Calculated properties

## AlTe (P63/mmc)
r2SCAN+rVV10 results
B0: 25 GPa